Computed values

Within HSE06+D3, eta-Ni₂Ti₄O is found to have a Ti spin magnetic moment m_s of 0.47 μ_B and a Ni spin magnetic moment m_s of 0.54 μ_B.